DFT results

crystal  space group  theory  result
AsSbSr$_{3}$  Pmmn  r²SCAN+rVV10  calculated direct band gap 1.20 eV; calculated band gap including spin-orbit coupling 1.11 eV
YSeF  Cmcm  r2SCAN meta-GGA  calculated direct band gap 3.23 eV
barium titanium oxide BaTi$_{4}$O$_{6}$  Pmm2  HSE06 hybrid DFT  calculated direct band gap 0.63 eV
C4H6NO5Rh  P21/c  HSE06 hybrid DFT  calculated direct band gap 2.40 eV; calculated band gap including spin-orbit coupling 2.40 eV
Ca2HfS4  Cmmm  HSE06 hybrid DFT  calculated direct band gap 2.65 eV; calculated band gap including spin-orbit coupling 2.62 eV; calculated spin-orbit-corrected direct band-gap energy 2.62 eV
potassium vanadium chloride K$_{4}$VCl$_{6}$  P4/mnc  HSE06 hybrid DFT  calculated direct band gap 4.32 eV
Cl$_{2}$F$_{12}$Pb$_{7}$  P$\bar{6}$  HSE06 hybrid DFT  calculated direct band gap 5.42 eV; calculated band gap including spin-orbit coupling 4.97 eV; calculated spin-orbit-corrected direct band-gap energy 5.01 eV
As$_{2}$OSSr$_{5}$  P4/mmm  HSE06 hybrid DFT  calculated direct band gap 1.80 eV; calculated band gap including spin-orbit coupling 1.72 eV
Br$_{6}$LiSb  C2/m  HSE06 hybrid DFT  calculated direct band gap 1.62 eV; calculated band gap including spin-orbit coupling 1.54 eV; calculated spin-orbit-corrected direct band-gap energy 1.57 eV
RbSn2Cl5  I4/mcm  HSE06 hybrid DFT  calculated direct band gap 3.88 eV; calculated band gap including spin-orbit coupling 3.73 eV; calculated spin-orbit-corrected direct band-gap energy 3.82 eV
Sr2IrTaO6  Fm-3m  HSE06 hybrid DFT  calculated direct band gap 3.49 eV; calculated band gap including spin-orbit coupling 3.32 eV; calculated spin-orbit-corrected direct band-gap energy 3.38 eV
Cr$_{2}$FeO$_{24}$P$_{6}$Ti$_{3}$  P1  HSE06 hybrid DFT  calculated direct band gap 1.04 eV
Ca2CeCl8  C2/m, #12  r²SCAN+rVV10  calculated direct band gap 1.01 eV
vacancy-ordered double perovskite Cl$_{6}$K$_{2}$Ti  -  r²SCAN+rVV10  calculated direct band gap 2.36 eV
strontium lead chromium oxide SrPbCr$_{2}$O$_{8}$  P$\bar{3}$m1  HSE06 hybrid DFT  calculated direct band gap 3.68 eV; calculated band gap including spin-orbit coupling 3.39 eV; calculated spin-orbit-corrected direct band-gap energy 3.49 eV
C$_{12}$H$_{19}$Ga  P$\bar{1}$  HSE06 hybrid DFT  calculated direct band gap 4.67 eV; calculated band gap including spin-orbit coupling 4.66 eV